First-principles data

At the AM05 level, a (001)-oriented slab of Ti5MoMn6 (about 12 Å thick ({110} on the underlying cubic axes)) shows a net magnetic moment μ of 0.27 Bohr magnetons per atom.
According to SevenNet-0 (machine-learned potential), a neutral Te antisite on the Pd site (site 3 of 5) in CrPd14Te (P4/mmm) (32-atom cell, from the pure elements) has a defect formation enthalpy ΔHf of -0.85 eV.
At the SOGGA level, Mg4Pd3 (R-3) (remark: doubtful) shows a N(E) within ~0.4 eV of EF of 0.388 states/eV per atom.
According to r2SCAN meta-GGA, TaIrRh (P63/mmc) has a calculated E_gap of 0.00 eV.
At the WC level, Sc2WBiO8 (010) (Cmmm) (10.3 Å film) (remark: doubtful: it includes the strain energy of another functional's geometry) shows a surface energy γ of 0.59 J/m^2.
According to PET-OMat-S (machine-learned potential), Hf substituting for Zr (13-fold site) in Zr3AgZn2 (P4/mmm) (1 in 12) has a substitution energy of 0.16 eV.
At the r²SCAN+D4 level, an atomically thin sheet of UB2O6 (C2) (2 layers) shows an ionisation energy of 8.28 eV.
According to DFT (PBEsol), Ni on the Pt site in Ta4Pt (I4/m) (1 in 5) has a substitution energy of 1.46 eV.
According to r2SCAN meta-GGA, V3Cr (010) (Immm) (4.1 Å film) has a N(E) within ~0.2 eV of EF of 1.502 states/eV per atom.
According to PET-OMat-S (machine-learned potential), CoCu3Sn6 (001) (P2_1/c) (9.1 Å film) has a surface energy γ of 0.75 J/m^2.
According to r²SCAN+D3(BJ), the (11-20) surface of Sr2RhGa (R3m) (10.7 Å film) has a work function Φ of 2.85 eV.
At the mBEEF level, Ag substituting for Hg in Cu2HgO4 (I41/a) (1 in 4) shows a total spin magnetic moment of the cell of 1 μB and a largest local magnetic moment (spin contribution) of 0.372 μB.
According to HSE06 hybrid DFT, Ba2Ta2O7 (110) (C2/m) (6.2 Å film) has an electron affinity of 1.76 eV.
According to DFT (PBEsol), Rb2CdNiF6 (Fm-3m) (remark: not the ground state) has a bulk modulus B0 of 73 GPa.
According to HSE06 hybrid DFT, a (001)-oriented slab of Sc2Zr2N3 (about 11 Å thick (on the ordered crystal's own axes), with Sn for the outermost Zr) has a calculated E_gap of 0.00 eV.
According to MS-PBEl, HfNb2C3 (P-3m1) (remark: doubtful: it includes the strain energy of another functional's geometry) has a ΔEf of -0.73 eV/atom.
According to r²SCAN+D3(BJ), an atomically thin sheet of Sn4PtS8Se2 (Cm) (2 layers) has a cleaving energy of 0.31 J/m^2.
According to DFT (PBEsol), a neutral W vacancy in ScW2Fe9 (R-3m) (36-atom cell) has a mean outward NN displacement Δr around the defect of -0.020 Å and a largest displacement magnitude among host-lattice atoms of 0.100 Å.
At the DFT (PBEsol) level, the (101) surface of BaGd2PdO5 (P4/mbm) (4.4 Å film) shows a surface energy γ of 1.19 J/m^2.
At the HLE17 level, Se on the O site (site 1 of 4) in HfVSi2O7 (C2) (1 in 21) shows a total spin magnetic moment of the cell of 9 μB and a largest local magnetic moment (spin contribution) of 2.772 μB.
According to HSE06 hybrid DFT, the (10-10) surface of Sc3ZnAl3Si2 (P-62m) (5.8 Å film) (remark: doubtful: it includes the strain energy of another functional's geometry) has a surface energy γ of 1.33 J/m^2.
According to rigid-ion Morse (force field), the (100) surface of Ca2ZrO4 (Pbam) (8.5 Å film) has a surface energy γ of 1.63 J/m^2.
According to HSE06 hybrid DFT, SrPtTeO6 (11-20) (P312) (5.2 Å film) has a surface energy γ of 1.38 J/m^2.
According to HSE06 hybrid DFT, the (010) surface of ZrPt4Pd (Cmcm) (11.9 Å film) has a work function Φ of 4.66 eV.
According to PBEsol+DMFT, a neutral Ge antisite on the Fe site (site 1 of 3) in Fe12CoGe3 (Pm-3m) (32-atom cell) has a largest long-lived d-shell local moment in the paramagnetic state of 2.278 μB and a highest instantaneous on-site magnetic moment of the d electrons of 2.567 μB.
At the r2SCAN meta-GGA level, neutral interstitial As in In7As5Sb2 (Immm) (28-atom cell) shows a largest displacement magnitude among host-lattice atoms of 2.355 Å.
At the SOGGA11 level, neutral Li at an interstitial site in CaCuO2 (P4/mmm) (32-atom cell) shows a N(E) within ~0.4 eV of EF of 0.172 states/eV per atom.
At the HSE06 hybrid DFT level, Ti3Se4 (110) (C2/m) (10.0 Å film) shows a N(E) within ~0.2 eV of EF of 0.286 states/eV per atom.
According to PET-OMat-S (machine-learned potential), CuAl2-type Ta2Ni (I4/mcm) has a stiffness matrix element C44 of 71.89 GPa, a polycrystalline Poisson's ratio ν (Hill average) of 0.344, a polycrystalline longitudinal sound velocity of 4.476 km s⁻¹, a vt (polycrystal) of 2.183 km s⁻¹ and an elastic-constant Debye temperature TD of 292.1 K.
At the PET-OMAD-S (machine-learned potential) level, a neutral Ir vacancy in ZrTa2Ir2Ga2 (R-3m) (28-atom cell, from the pure elements) shows a defect formation enthalpy ΔHf of 3.85 eV.
According to vdW-DF2, MgAg8Sn2 (110) (C2/m) (11.8 Å film) (remark: doubtful: it includes the strain energy of another functional's geometry) has a surface energy γ of 0.57 J/m^2.
At the r2SCAN meta-GGA level, Na4CuAgCl6 (Cmmm) shows an electron effective mass of 0.40 m_e.